Crystal  Symmetry  Case  Theory  Remark  Result
Sr₂TeSe₂  I4/mmm  -  r²SCAN  -  heat of formation -1.75 eV/atom
ordered BaIn₂.₅Al₁.₅  P4̄m2  -0.75% biaxial strain parallel to (001)  GGA-PBEsol  -  energy difference ΔE with respect to the unstrained lattice 0.835 meV per atom; half-trace of the in-plane stress tensor (compression negative) -0.655 GPa
HoFe3Au2  P6/mmm  on the lattice of HoFe3Cu2  PBEsol+U  -  total magnetic moment per atom 1.58 μ_B/atom
Sr₂ZrNbO₆  Fm3̄m  -  HSE  -  cell volume per atom 13.6 Å3/atom
CoNi3GeSi3  R3  -1.5% biaxial strain in the (0001) plane  HSE  -  calculated Eg 0.00 eV
Sc₃CoPt₂  P4/mmm  under 4 GPa pressure  r²SCAN  -  near-Fermi-level density of states (DOS, window half-width ≈ 0.2 eV) 0.385 states/eV per atom; spin polarisation of the electronic states near the Fermi level 29.08 %
HfZr₂S₃Se₃  R3  -  r²SCAN  doubtful: it includes the strain energy of another functional's geometry  heat of formation -1.69 eV/atom
C₃₄H₁₆  P2₁/c  -2.25% biaxial strain parallel to (001)  vdW-DF-cx  -  directionally averaged hole effective mass (harmonic mean) 3.045 m₀